First-principles data

r2SCAN gives Nb4PtTa [P2_1/m] a density of states at the Fermi level with spin-orbit coupling of 0.79 per eV per atom and a spin-orbit-corrected cohesive energy E_coh of 6.59 eV atom⁻¹. r2SCAN predicts that AuPtTiZn [F-43m] has a density of states at the Fermi level with spin-orbit coupling of 0.65 per eV per atom. r2SCAN gives Ca5Rh2Sn [I4/mcm] a density of states at the Fermi level with spin-orbit coupling of 0.34 per eV per atom. r2SCAN gives MgHfRhZn [F-43m] a density of states at the Fermi level with spin-orbit coupling of 0.54 per eV per atom and a spin-orbit-corrected cohesive energy E_coh of 4.10 eV atom⁻¹. r²SCAN+rVV10 gives CsFePuS3 [P21/m] a density of states at the Fermi level with spin-orbit coupling of 0.16 per eV per atom. r2SCAN predicts that AuCuRhY [Pmmm] has a density of states at the Fermi level with spin-orbit coupling of 0.11 per eV per atom. r2SCAN gives FrPbTl [Cm] a density of states at the Fermi level with spin-orbit coupling of 0.41 per eV per atom. r²SCAN+rVV10 predicts that La5In2Te2 [Cmce] has a density of states at the Fermi level with spin-orbit coupling of 0.72 per eV per atom. r2SCAN predicts that Ag2Au4Mg3 [C2/c] has a density of states at the Fermi level with spin-orbit coupling of 0.26 per eV per atom. r2SCAN predicts that Ca2GaPt4Si3 [P-4m2] has a density of states at the Fermi level with spin-orbit coupling of 0.49 per eV per atom. r2SCAN predicts that YRhIrGe2 [I-4m2] has a density of states at the Fermi level with spin-orbit coupling of 0.38 per eV per atom. r2SCAN predicts that Fe2TaY [P4/mmm] has a density of states at the Fermi level with spin-orbit coupling of 0.84 per eV per atom and a spin-orbit-corrected cohesive energy E_coh of 5.05 eV atom⁻¹.